Calculated properties

r²SCAN run on CdPt(PO4)2 (C2/m) finished: electron effective mass along [010] = 0.78 m₀, electron effective mass at 2° from c* = 8.4 m₀, m_e* at 2° from a = 32 m₀
r²SCAN+U run on V2O3F (Imma) finished: electron effective mass m_e* along the c direction = 0.91 m₀, electron m* (∥ a) = 1.3 m₀, electron effective mass along [010] = 2.9 m₀
r²SCAN run on Tl2PbCuF6 (P-1) finished: effective electron mass along a direction 2° from [010] = 4.0 m₀
r²SCAN+rVV10 run on Cs3Sr2UTe6 (C2/m) finished: electron effective mass along [010] = 2.5 m₀, m_e* at 3° from a = 6.1 m₀, electron effective mass at 3° from c* = 15 m₀
r²SCAN+rVV10 run on K6H2ICl3 (C2/m) finished: electron effective mass along [010] = 0.71 m₀, electron effective mass at 7° from c* = 0.73 m₀, m_e* at 7° from a = 1.5 m₀
r²SCAN run on Na2GeP2 (Ibam) finished: electron m* (∥ a) = 0.52 m₀, electron effective mass along [010] = 0.55 m₀, electron effective mass m_e* along the c direction = 2.9 m₀
r²SCAN run on K2AgC2O6 (C2/m) finished: electron effective mass along [010] = 0.21 m₀
r²SCAN+rVV10 run on C6H12F6N2OSi (P21) finished: electron effective mass along [010] = 2.3 m₀